Simulation summary

Crystal; Case; Method; Remark; Result
SiH2F2* → SiHF2* + H* on Mo(111); -; harmonic transition-state theory on RPBE//rev-vdW-DF2; it probably has a faster way to split; "log10 of the forward rate coefficient in s⁻¹ at 200 °C 12.4; log10 of the forward rate coefficient in s⁻¹ at 300 °C 12.6; log10 of the forward rate coefficient in s⁻¹ at 400 °C 12.7; log10 of the reverse reaction rate per site in s⁻¹ at unit coverages and 300 °C 3.8; log10 of the probability of reaction per surface impingement from the gas at 300 °C 0.0"
reaction Ru(Cp)* + O* → Ru(cyclo[CCHCHCHCH])* + OH* on Ru(10-15); -; harmonic transition-state theory on r2SCAN+rVV10//rev-vdW-DF2; "the same calculation in rev-vdW-DF2 missed its lab check on barriers; the barrier may be far too high, as the path may not begin at the reactant's lowest pose"; "log10 of the forward rate constant in s⁻¹ at 200 °C, per site at unit coverages -2.8; log10 of the forward rate constant in s⁻¹ at 300 °C, per site at unit coverages 0.0; log10 of the forward rate constant in s⁻¹ at 400 °C, per site at unit coverages 1.9; log10 of the reverse reaction rate per site in s⁻¹ at unit coverages and 300 °C 3.0"
the reaction Ir(EtCp)(cod)* → Ir(cod)* + (EtCp)* on Ir(211); cod: 1,5-cyclooctadiene; harmonic transition-state theory on r2SCAN+rVV10//rev-vdW-DF2; the same calculation in rev-vdW-DF2 missed its lab check on barriers; "log10 of the forward rate coefficient in s⁻¹ at 200 °C 7.7; log10 of the forward rate coefficient in s⁻¹ at 300 °C 8.8; log10 of the forward rate coefficient in s⁻¹ at 400 °C 9.5; log10 of the reverse reaction rate per site in s⁻¹ at unit coverages and 300 °C -7.5; log10 of the probability of reaction per surface impingement from the gas at 300 °C 0.0"
reaction Rh(acac)3* → Rh(CH3C(O)CHC(CH2)O)(acac)2* + H* on Rh(111) precovered with 7.6 H per nm²; 1.57 nm² cell, acac: acetylacetonate; harmonic transition-state theory on RPBE//rev-vdW-DF2; "may be too fast, as any rise to the separated fragments isn't counted; the reactant is unbound in this method, so this means little"; "log10 of the forward rate coefficient in s⁻¹ at 200 °C 6.6; log10 of the forward rate coefficient in s⁻¹ at 300 °C 7.7; log10 of the forward rate coefficient in s⁻¹ at 400 °C 8.5"